At the r2SCAN+rVV10 level, a single Ni adatom on 4% biaxially tensile-strained freestanding monolayer 2H-WS₂ (remark: not checked against measurements) shows a formation energy when neutral (from fcc Ni) of 1.71 eV.
According to HSE06, W on Mo's site in free-standing monolayer MoS2 (2H) under 2% biaxial tension (remark: a lower bound, as the guest's own compounds aren't counted; not checked against measurements) has a formation energy when neutral (Mo-rich, with W from bcc W) of 0.14 eV and a formation energy when neutral (S-rich, with W from bcc W) of -2.74 eV.
According to rev-vdW-DF2, Mo on W's site in free-standing monolayer WSe2 (2H) under 4% biaxial tension (remark: a lower bound, as the guest's own compounds aren't counted; not checked against measurements) has a formation energy when neutral (W-rich, with Mo from bcc Mo) of -0.40 eV and a formation energy when neutral (Se-rich, with Mo from bcc Mo) of -1.75 eV.
According to r2SCAN+rVV10, a single NO-for-Se substitution in freestanding 1L InSe (remark: a lower bound, as the guest's own compounds aren't counted; not checked against measurements) has a formation energy when neutral (In-rich, with N from N2 gas and O from O2 gas) of -0.20 eV and a formation energy when neutral (Se-rich, with N from N2 gas and O from O2 gas) of 1.00 eV.